{"compound": "monoclinic NiPd2PtSi4", "space_group": "Pm", "system": "+1.5% biaxial strain in the (001) plane", "method": "DFT (PBE)", "longest distance from Ni to its first shell of neighbours [Å]": 2.530, "strain normal to the (001) plane [%]": -1.599}
{"compound": "orthorhombic Ni2GeSi", "space_group": "Pmn21", "system": "+1% biaxial strain in the (010) plane", "method": "DFT (PBEsol)", "longest distance from Ni to its first shell of neighbours [Å]": 2.810, "strain normal to the (010) plane [%]": -0.822}
{"compound": "monoclinic Ni5Pt", "space_group": "P2/m", "system": "+1.5% uniaxial strain along [010]", "method": "DFT (PBE)", "longest distance from Ni to its first shell of neighbours [Å]": 2.644, "mean transverse strain [%]": -0.491}
{"compound": "orthorhombic GaNi2Sb", "space_group": "Pmn21", "system": "-1.2% uniaxial strain along [001]", "method": "DFT (PBEsol)", "longest distance from Ni to its first shell of neighbours [Å]": 3.036, "mean transverse strain [%]": 0.403}
{"compound": "Co7Ni", "space_group": "Pmm2", "system": "+0.75% biaxial strain in the (001) plane", "method": "r2SCAN meta-GGA", "longest distance from Ni to its first shell of neighbours [Å]": 2.493, "strain normal to the (001) plane [%]": -0.740}
{"compound": "monoclinic NiPd2PtGe4", "space_group": "Pm", "system": "-1.5% biaxial strain in the (001) plane", "method": "DFT (PBE)", "longest distance from Ni to its first shell of neighbours [Å]": 2.557, "strain normal to the (001) plane [%]": 1.869}
{"compound": "monoclinic Al4Ni3", "space_group": "C2/m", "system": "+1% uniaxial strain along [010]", "method": "DFT (PBEsol)", "longest distance from Ni to its first shell of neighbours [Å]": 2.502, "mean transverse strain [%]": -0.303}
{"compound": "orthorhombic NiPtFeMn", "space_group": "Pmmm", "method": "DFT (PBE)", "longest distance from Ni to its first shell of neighbours [Å]": 2.676}